First-principles data

| Formula | Case | Method | Remark | Arrhenius activation energy of molecular desorption at 250 °C [eV] | log10 of the rate coefficient for molecular desorption in s⁻¹ at 150 °C | log10 of the rate coefficient for molecular desorption in s⁻¹ at 250 °C | log10 of the rate coefficient for molecular desorption in s⁻¹ at 350 °C |
|---|---|---|---|---|---|---|---|
| amorphous SiO2 with 4.1 OH per nm² | HfI4 adsorbed on a full inhibitor layer of butylphosphonic acid (bound by BuPO3H2 + OH* → PC4H10O3* + H2O; 3.4 per nm²), 1.45 nm² cell | transition-state theory on rev-vdW-DF2//r2SCAN+rVV10 | not checked against measurements; one patch of a glass that a learned potential made; the slab has a lower form; with estimated vibrations | 1.22 | 3.4 | 6.2 | 8.1 |